AgCl₄In (P-42c, #112) by r2SCAN + spin-orbit coupling → SOC-induced valence-band spin splitting 0.00 meV, conduction-band spin splitting 0.00 meV
sodium indate (R-3m, #166) by r2SCAN + spin-orbit coupling → SOC-induced valence-band spin splitting 0.00 meV, VB spin-splitting coefficient α 0.00 eV Å, conduction-band spin splitting 0.00 meV, conduction-band spin-splitting constant α 0.00 eV Å
MgS₃Sr₂ (Pnma, #62) by r2SCAN + spin-orbit coupling → SOC-induced valence-band spin splitting 0.00 meV, VB spin-splitting coefficient α 0.00 eV Å, conduction-band spin splitting 0.00 meV, conduction-band spin-splitting constant α 0.00 eV Å
Ag₂F₆Hf (C2/c, #15) by r2SCAN + spin-orbit coupling → SOC-induced valence-band spin splitting 0.00 meV, VB spin-splitting coefficient α 0.00 eV Å, conduction-band spin splitting 0.00 meV, conduction-band spin-splitting constant α 0.00 eV Å
AgInP2O7 (P21/c) by r2SCAN + spin-orbit coupling → SOC-induced valence-band spin splitting 0.00 meV, VB spin-splitting coefficient α 0.00 eV Å, conduction-band spin splitting 0.00 meV, conduction-band spin-splitting constant α 0.00 eV Å
LaSc₃Se₆ (P2₁/m, #11) by r2SCAN + spin-orbit coupling → SOC-induced valence-band spin splitting 0.00 meV, VB spin-splitting coefficient α 0.00 eV Å, conduction-band spin splitting 0.00 meV, conduction-band spin-splitting constant α 0.00 eV Å
AsKLi₂S₄ (I-42m, #121) by r2SCAN + spin-orbit coupling → SOC-induced valence-band spin splitting 16 meV, conduction-band spin splitting 0.00 meV
C₄H₁₂N₄O₆ (C2/c, #15) by r2SCAN + spin-orbit coupling → SOC-induced valence-band spin splitting 0.00 meV, VB spin-splitting coefficient α 0.00 eV Å, conduction-band spin splitting 0.00 meV, conduction-band spin-splitting constant α 0.00 eV Å
F₆GaInPb (P312, #149) by r2SCAN + spin-orbit coupling → SOC-induced valence-band spin splitting 1 meV, conduction-band spin splitting 75 meV, conduction-band spin-splitting constant α 0.45 eV Å
AuOScSe (P222₁, #17) by r2SCAN + spin-orbit coupling → SOC-induced valence-band spin splitting 14 meV, conduction-band spin splitting 13 meV, conduction-band spin-splitting constant α 0.08 eV Å
CaN₄Ta₂ (Cmcm, #63) by r2SCAN + spin-orbit coupling → SOC-induced valence-band spin splitting 0.00 meV, VB spin-splitting coefficient α 0.00 eV Å, conduction-band spin splitting 0.00 meV, conduction-band spin-splitting constant α 0.00 eV Å
ScSe₂Tl (P6₃/mmc, #194) by r2SCAN + spin-orbit coupling → SOC-induced valence-band spin splitting 0.00 meV, VB spin-splitting coefficient α 0.00 eV Å, conduction-band spin splitting 0.00 meV, conduction-band spin-splitting constant α 0.00 eV Å
Cl₈Na₆Zn (Fm-3m, #225) by r2SCAN + spin-orbit coupling → SOC-induced valence-band spin splitting 0.00 meV, VB spin-splitting coefficient α 0.00 eV Å, conduction-band spin splitting 0.00 meV, conduction-band spin-splitting constant α 0.00 eV Å
C₁₆H₁₀O₄ (P2₁/c, #14) by r2SCAN + spin-orbit coupling → SOC-induced valence-band spin splitting 0.00 meV, VB spin-splitting coefficient α 0.00 eV Å, conduction-band spin splitting 0.00 meV, conduction-band spin-splitting constant α 0.00 eV Å
C₁₂H₉BrN₂ (P-1, #2) by r2SCAN + spin-orbit coupling → SOC-induced valence-band spin splitting 0.00 meV, VB spin-splitting coefficient α 0.00 eV Å, conduction-band spin splitting 0.00 meV, conduction-band spin-splitting constant α 0.00 eV Å
SrCO3 (C2/m) by r2SCAN + spin-orbit coupling → SOC-induced valence-band spin splitting 0.00 meV, VB spin-splitting coefficient α 0.00 eV Å, conduction-band spin splitting 0.00 meV, conduction-band spin-splitting constant α 0.00 eV Å